{"compound": "antiperovskite Lu₃AlC", "method": "DFT-r2SCAN", "shear elastic modulus [GPa]": 82, "E [GPa]": 191}
{"compound": "Bi₂TeS₂", "space_group": "R3m", "method": "strained cells' stresses (r2SCAN+rVV10)", "longitudinal elastic constant cl (input to AMSET) [GPa]": 62}
{"compound": "hibonite (CaAl₁₂O₁₉)", "experiment": "refractive index = 1.7 (single crystal, approximate, 1-2% Nd)", "method": "r2SCAN0, of the electrons alone, at long wavelengths", "optical anisotropy Δn": 0.005, "refractive index": 1.710}
{"compound": "Ti5CoSb2", "space_group": "I4/mcm", "method": "DFT-r2SCAN", "average interband ε2 from 800 to 2500 nm": 36.2, "volume-normalized absorption cross-section of a small spherical particle in water, averaged over λ = 700–1350 nm [μm² per μm³]": 5.2, "volume-normalized absorption cross-section of a small spherical particle in water, averaged over λ = 400–700 nm [μm² per μm³]": 13.8}
{"compound": "CuMg2V2O8", "space_group": "P21/c", "method": "r2SCAN+U", "highest zone-centre vibrational wavenumber excluding the longitudinal-optical (LO) shift [cm-1]": 933, "fraction of the total IR intensity in the strongest line [%]": 20, "integrated molar absorption coefficient of the strongest IR line [km/mol per formula unit]": 2047, "summed intensity of all IR-active modes per unit volume [km/mol per Å³]": 72.76}
{"compound": "RbCrUO6", "space_group": "P21/c", "method": "r2SCAN+U with the gap of HSE06, with independent particles", "extinction coefficient k of the film at 248 nm": 0.65, "film RI at 248 nm": 2.33}
{"compound": "Cs2HgInBr6", "space_group": "Fm-3m", "method": "r2SCAN+rVV10", "bulk modulus B0 [GPa]": 28}
{"compound": "K₂NaCl₃ (potassium sodium chloride)", "space_group": "P3̄m1", "method": "DFT-HSE06", "theoretical minimum direct band gap [eV]": 6.33, "density [g/cm^3]": 2.01, "signed distance to the hull of all other phases (positive above) [meV per atom]": 17}